DFT results

| Crystal | Space group | System | Functional | Remark | Result |
|---|---|---|---|---|---|
| rutile GeO2 | P42/mnm | Os on Ge's site, net spin 3 μB at charge +1 and 2 μB at charge 0 | r2SCAN meta-GGA | the spin is unsure | configuration-coordinate difference ΔQ between the q = +1 and q = 0 equilibrium geometries 0.91 amu^½ Å; largest atom displacement on changing charge state, +1/0 0.04 Å |
| interstitial oxygen near the interface between amorphous Al$_{2}$O$_{3}$ and the underlying amorphous InGa$_{3}$Zn$_{2}$O$_{8}$ | - | 3.6 Å from interface 1 in a-Al$_{2}$O$_{3}$, coordinated by 1 Al and 1 O in the +1 charge state and by 4 Al in the -2 charge state | HSE06 hybrid DFT | one site in one model; a metastable level; this method missed its lab check; includes rebonding | configuration-coordinate difference ΔQ between the -1 and -2 charge states 10.7 amu^½ Å |
| m-hafnium oxide | - | pair made of a hafnium vacancy defect and a hydrogen interstitial, μ$_{tot}$(q = 0) = 1 μB, μ$_{tot}$(q = -1) = 0 μB | r2SCAN meta-GGA | - | configuration-coordinate difference ΔQ between the q = 0 and q = -1 equilibrium geometries 4.08 amu^½ Å; largest atom displacement on changing charge state, 0/-1 0.30 Å |
| interstitial O near the interface of SiO2 on Si0.75Ge0.25(001) strained to Si | - | 1.8 Å into the Si0.75Ge0.25 from interface 1, bonded to 2 Si at charge 0, bonded to 2 Si at charge -2 | HSE06 hybrid DFT | one site in one model; one charge is only metastable; its rebonding leaves an atom further out short of a bond; its depth differs with its charge; this method missed its lab check; includes rebonding | configuration-coordinate difference ΔQ between the -1 and -2 charge states 3.0 amu^½ Å |
| 4H-silicon carbide | P6$_{3}$mc | pair made of a silicon antisite on the carbon site and an oxygen interstitial, at the h site of C, total magnetic moment 0 μ_B for q = +2 and 1 μ_B for q = +1, metastable configuration for q = +1 | HISS | one charge is never the lowest (negative U) | configuration-coordinate difference ΔQ between the q = +2 and q = +1 equilibrium geometries 4.07 amu^½ Å; largest atom displacement on changing charge state, +2/+1 0.52 Å |
| near-interfacial O_i defect in a heterostructure of a-Al$_{2}$O$_{3}$ on bixbyite In$_{2}$O$_{3}$(001) | - | 2.7 Å into the amorphous Al2O3 from interface 2, bonded to 1 Al + 1 In + 1 O at charge +2, bonded to 3 Al at charge -2 | HSE06 hybrid DFT | one site in one model; one charge is only metastable; the defect moves or rebonds away from this site; not converged with the cell's size; its depth differs with its charge; this method missed its lab check; includes rebonding | configuration-coordinate difference ΔQ between the 0 and -2 charge states 8.7 amu^½ Å |
| cubic diamond (carbon) | - | magnesium on a lattice site, μ$_{tot}$(q = +1) = 3 μB, μ$_{tot}$(q = 0) = 2 μB | HSE06 hybrid DFT | - | configuration-coordinate difference ΔQ between the q = +1 and q = 0 equilibrium geometries 0.40 amu^½ Å; largest atom displacement on changing charge state, +1/0 0.05 Å |
| interstitial O near the interface of Al2O3 on cation-terminated In0.5Ga0.5As(001) | - | 9.0 Å into the In0.5Ga0.5As from interface 2, the lower cation-terminated (001) face of In0.5Ga0.5As against Al2O3, bonded to 1 As + 1 Ga at charge 0, bonded to 2 Ga + 2 In at charge -2 | HSE06 hybrid DFT | one site in one model; one charge is only metastable; its depth differs with its charge; this method missed its lab check; includes rebonding | configuration-coordinate difference ΔQ between the 0 and -2 charge states 17.2 amu^½ Å |
| interstitial oxygen near the interface between SiO$_{2}$ and Si(001) | - | bonded to 2 Si (charge +2) or 2 Si (charge -2), 0.4 Å into Si from interface 1 | HSE06 hybrid DFT | one site in one model; one charge is only metastable; includes a wider rearrangement of the stack; its rebonding leaves an atom further out short of a bond; the defect moves or rebonds away from this site; this method missed its lab check; includes rebonding | configuration-coordinate difference ΔQ between the 0 and -2 charge states 13.9 amu^½ Å |
| cubic magnesium oxide | Fm$\bar{3}$m | magnesium-site rhenium, μ$_{tot}$(q = +2) = 3 μB, μ$_{tot}$(q = +1) = 2 μB | r2SCAN meta-GGA | - | configuration-coordinate difference ΔQ between the q = +2 and q = +1 equilibrium geometries 1.05 amu^½ Å; largest atom displacement on changing charge state, +2/+1 0.10 Å |
| zincblende boron arsenide | - | boron-site manganese, μ$_{tot}$(q = +1) = 3 μB, μ$_{tot}$(q = 0) = 4 μB | HISS | may be a broken-symmetry spin state | configuration-coordinate difference ΔQ between the q = +1 and q = 0 equilibrium geometries 1.66 amu^½ Å; largest atom displacement on changing charge state, +1/0 0.08 Å |
| wurtzite gallium nitride | P6$_{3}$mc | pair made of gallium-site lithium and gallium-site magnesium, μ$_{tot}$(q = -2) = 1 μB, μ$_{tot}$(q = -3) = 0 μB | r2SCAN meta-GGA | the pair isn't bound at some charges | configuration-coordinate difference ΔQ between the q = -2 and q = -3 equilibrium geometries 1.54 amu^½ Å; largest atom displacement on changing charge state, -2/-3 0.17 Å |
| sapphire (alumina) | - | pair made of aluminum-site yttrium and an oxygen vacancy defect, spin magnetic moments of 0 and 1 μB in charge states +2 and +1, respectively, metastable in charge state +2 | DD-r2SCAN | - | configuration-coordinate difference ΔQ between the q = +2 and q = +1 equilibrium geometries 1.65 amu^½ Å; largest atom displacement on changing charge state, +2/+1 0.18 Å |
| H interstitial near the interface between Al$_{2}$O$_{3}$ and In-terminated InP(001) | - | 9.1 Å into the InP from interface 1, the upper cation-terminated (001) face of InP against Al2O3, bonded to 1 P at charge +1, bonded to 1 In at charge -1 | HSE06 hybrid DFT | one site in one model; its depth differs with its charge; this method missed its lab check; includes rebonding | configuration-coordinate difference ΔQ between the +1 and -1 charge states 11.3 amu^½ Å |
| rutile tin dioxide | - | tin-site calcium, μ$_{tot}$(q = -1) = 1 μB, μ$_{tot}$(q = -2) = 0 μB | HSE06 hybrid DFT | - | configuration-coordinate difference ΔQ between the q = -1 and q = -2 equilibrium geometries 3.07 amu^½ Å; largest atom displacement on changing charge state, -1/-2 0.16 Å |
| diamond cubic Si | Fd-3m | Bi on Si's site next to Sb on Si's site, net spin 1 μB at charge +1 and 0 μB at charge 0 | HSE06 hybrid DFT | it has rearranged away from the named sites; the pair isn't bound at some charges | configuration-coordinate difference ΔQ between the q = +1 and q = 0 equilibrium geometries 10.94 amu^½ Å; largest atom displacement on changing charge state, +1/0 0.78 Å |
| cubic yttrium oxide | Ia$\bar{3}$ | yttrium-site cobalt, Y sublattice position coordinated by 6 O atoms, mean separation 2.28 Å, total spin magnetization 6 μB (charge state +2), 5 μB (charge state +1), metastable state of the +1 defect | HISS | the same atoms are lower as another defect; the spin is unsure | configuration-coordinate difference ΔQ between the q = +2 and q = +1 equilibrium geometries 2.76 amu^½ Å; largest atom displacement on changing charge state, +2/+1 0.16 Å |
| tetragonal zirconium silicate | I4$_{1}$/amd | oxygen-site nitrogen, μ$_{tot}$(q = +1) = 0 μB, μ$_{tot}$(q = 0) = 1 μB | HSE06 hybrid DFT | one charge is never the lowest (negative U); the same atoms are lower as another defect | configuration-coordinate difference ΔQ between the q = +1 and q = 0 equilibrium geometries 5.51 amu^½ Å; largest atom displacement on changing charge state, +1/0 0.89 Å |
| zincblende gallium phosphide | - | gallium vacancy defect, μ$_{tot}$(q = -2) = 1 μB, μ$_{tot}$(q = -3) = 0 μB | HSE06 hybrid DFT | - | configuration-coordinate difference ΔQ between the q = -2 and q = -3 equilibrium geometries 2.69 amu^½ Å; largest atom displacement on changing charge state, -2/-3 0.23 Å |
| interstitial H near the interfaces of HfO$_{2}$ on an interfacial SiO$_{2}$ layer on Si(001) | - | 4.8 Å on the HfO$_{2}$ side of interface 2, the first interface of SiO$_{2}$ with HfO$_{2}$, bonds to 1 O (q = +1), to 3 Hf (q = -1) | HSE06 hybrid DFT | one site in one model; one charge is only metastable; the H stays a proton, with its electrons on the stack's own atoms; this method missed its lab check; includes rebonding | configuration-coordinate difference ΔQ between the 0 and -1 charge states 6.9 amu^½ Å |
| monoclinic zirconia | - | zirconium-site palladium, spin magnetic moments of 1 and 0 μB in charge states -1 and -2, respectively, metastable in charge state -1 | r2SCAN meta-GGA | - | configuration-coordinate difference ΔQ between the q = -1 and q = -2 equilibrium geometries 5.02 amu^½ Å; largest atom displacement on changing charge state, -1/-2 0.41 Å |
| interstitial indium near the interface between amorphous HfO$_{2}$ and the underlying amorphous InGaZn$_{4}$O$_{7}$ | - | 6.0 Å into the amorphous HfO2 from interface 1, bonded to 6 O at charge +3, bonded to 1 Hf + 3 O at charge +1 | HSE06 hybrid DFT | one site in one model; one charge is only metastable; this method missed its lab check; includes rebonding | configuration-coordinate difference ΔQ between the +3 and +1 charge states 10.9 amu^½ Å |
| bixbyite indium oxide | Ia$\bar{3}$ | indium-site silver, In sublattice position coordinated by 6 O atoms, mean separation 2.18 Å, total spin magnetization 0 μB (charge state +2), 1 μB (charge state +1) | DD-r2SCAN | - | configuration-coordinate difference ΔQ between the q = +2 and q = +1 equilibrium geometries 1.99 amu^½ Å; largest atom displacement on changing charge state, +2/+1 0.23 Å |
| zincblende gallium arsenide | - | ruthenium interstitial, μ$_{tot}$(q = +2) = 0 μB, μ$_{tot}$(q = +1) = 1 μB | r2SCAN meta-GGA | - | configuration-coordinate difference ΔQ between the q = +2 and q = +1 equilibrium geometries 2.87 amu^½ Å; largest atom displacement on changing charge state, +2/+1 0.13 Å |
| In vacancy near the interface of HfO$_{2}$ on In-terminated InAs(001) | - | 3.5 Å into the InAs from interface 2, the lower cation-terminated (001) face of InAs against HfO2, at a site bonded to 4 As | HSE06 hybrid DFT | one site in one model; one charge is only metastable; a nearby site is lower; a lower state of another sort isn't counted; not converged with the cell's size; this method missed its lab check; includes rebonding | configuration-coordinate difference ΔQ between the -1 and -3 charge states 21.7 amu^½ Å |
| quartz (silica) | P3$_{2}$21 | pair made of oxygen-site carbon and silicon-site phosphorus, μ$_{tot}$(q = +3) = 0 μB, μ$_{tot}$(q = +2) = 1 μB | r2SCAN meta-GGA | one charge is never the lowest (negative U); the pair isn't bound at some charges; an unsure charge correction | configuration-coordinate difference ΔQ between the q = +3 and q = +2 equilibrium geometries 9.01 amu^½ Å; largest atom displacement on changing charge state, +3/+2 0.81 Å |
| rutile titanium dioxide | P4$_{2}$/mnm | titanium-site technetium, μ$_{tot}$(q = 0) = 3 μB, μ$_{tot}$(q = -1) = 2 μB | r2SCAN meta-GGA | one charge would lose its carrier to a band; depends on the cell's size | configuration-coordinate difference ΔQ between the q = 0 and q = -1 equilibrium geometries 1.98 amu^½ Å; largest atom displacement on changing charge state, 0/-1 0.14 Å |
| interstitial O near the interface of Hf0.5Zr0.5O2/SiO2 on Si(001) | - | 0.1 Å into the amorphous Hf0.5Zr0.5O2 from interface 2, the first interface of SiO2 with Hf0.5Zr0.5O2, bonded to 1 Si + 2 Zr at charge 0, bonded to 1 Si + 2 Zr at charge -2 | HSE06 hybrid DFT | one site in one model; one charge is only metastable; the defect moves or rebonds away from this site; its depth differs with its charge; this method missed its lab check; includes rebonding | configuration-coordinate difference ΔQ between the 0 and -2 charge states 17.2 amu^½ Å |
| interstitial H near the interface of Al2SiO5 on GaN(0001) | - | 2.8 Å into the amorphous Al2SiO5 from interface 2, the N face, (000-1), of GaN against Al2SiO5, bonded to 1 O at charge +1, bonded to 1 Al at charge -1 | HSE06 hybrid DFT | one site in one model; one charge is only metastable; its depth differs with its charge; this method missed its lab check; includes rebonding | configuration-coordinate difference ΔQ between the +1 and 0 charge states 11.1 amu^½ Å |
| bixbyite scandium oxide | - | scandium-site magnesium, Sc sublattice position coordinated by 6 O atoms, mean separation 2.12 Å, total spin magnetization 1 μB (charge state 0), 0 μB (charge state -1), metastable state of the 0 defect | HSE06 hybrid DFT | the same atoms are lower as another defect | configuration-coordinate difference ΔQ between the q = 0 and q = -1 equilibrium geometries 2.12 amu^½ Å; largest atom displacement on changing charge state, 0/-1 0.22 Å |
| monoclinic IGZO | P2/m | pair made of indium-site tungsten and an oxygen self-interstitial, cation-ordered model, 6-fold O-coordinated In site, mean neighbour distance 2.19 Å, spin moment 1 μB at charge +2 and 0 μB at charge +1, higher-energy local minimum at charge +2 | r2SCAN meta-GGA | one charge is never the lowest (negative U); one charge would lose its carrier to a band | configuration-coordinate difference ΔQ between the q = +2 and q = +1 equilibrium geometries 5.21 amu^½ Å; largest atom displacement on changing charge state, +2/+1 0.33 Å |
| interstitial hydrogen near the interface between HfO$_{2}$ and Ge(001) | - | 0.5 Å into the Ge from interface 2, the lower (001) face of Ge against HfO2, bonded to 1 O at charge +1, bonded to 1 O at charge -1 | HSE06 hybrid DFT | one site in one model; one charge is only metastable; its depth differs with its charge; this method missed its lab check; includes rebonding | configuration-coordinate difference ΔQ between the +1 and 0 charge states 9.7 amu^½ Å |